First-principles data

| Crystal | Symmetry | Method | Result |
|---|---|---|---|
| ZnCoY4 | No. 15 | r²SCAN | C46 1.6 GPa |
| YCuSnTe2Se | Cmcm | r2SCAN+rVV10 shifted to the HSE06 gap | theoretical blueshift of the absorption onset from the bandgap 0.44 eV; threshold energy for direct absorption of 10 per micrometer 2.04 eV; absorption coefficient at 589 nm from direct transitions 19 per μm; ideal solar cell efficiency η (thickness L = 0.5 μm, direct absorption) 18.0 % |